Simulation summary

According to PBEsol, ZnLuPO (R3̄m) has a compression modulus of 114 GPa.
According to PET-OMat-S (machine-learned potential), Zn₂HgCdMg₂Te₆ (P2) (+1.2% (001) biaxial strain) has a cell volume per atom of 30.2 Å3/atom.
According to r²SCAN+D3(BJ), InSbS₃ (Cmc2₁) (at the lattice parameters of InAsS₃) has a lowest optical phonon frequency at Γ (imaginary shown as negative) of 46.40 cm^-1.
According to PET-OMat-S (machine-learned potential), NiAg₂Co₃ (C2/m) has a GH of 54.94 GPa, a Hill-averaged Young's modulus of 146.0 GPa, a Poisson's ratio νH in the Hill approximation of 0.329, an isotropic aggregate VP of 4.772 km/s, a S-wave velocity of the polycrystalline material of 2.409 km/s and a Debye temperature from elastic constants of 340.3 K.